DFT results

Q: What does MACE-MPA-0 (machine-learned potential) give for monoclinic ordered AlTa$_{0.5}$Nb$_{0.5}$O$_{4}$ (Cm, #8) (remark: doubtful: the cell and its end members may not have kept one structure)?
A: The energy of mixing from AlTaO4 and AlNbO4 in the Cmc21 structure is 1.957 meV/atom.